Simulation summary

* CdI₂ (R3̄m), sheet, layer count 1: PBE+D3 conduction band minimum below the vacuum level 3.79 eV